compound & case & theory & remark & atoms-in-molecules (AIM) charge of the reacting Ru atom at the transition state [e] & atoms-in-molecules (AIM) charge of the reacting C atom at the transition state [e] & atoms-in-molecules (AIM) charge of the reacting H atom at the transition state [e] \\
\hline
bare Ru(0001) & reaction NiCp2 → C10H9Ni* + H* (by C-H scission; NiCp2 = bis(cyclopentadienyl)nickel) at a full inhibitor layer of (dimethylamino)trimethylsilane (bound by SiMe3(NMe2) → SiC5H14N* + ½ H2; 1.9 per nm²), 1.57 nm² cell & r²SCAN+rVV10 & the inhibitors move aside, over an unknown barrier & 0.10 & -0.29 & -0.05 \\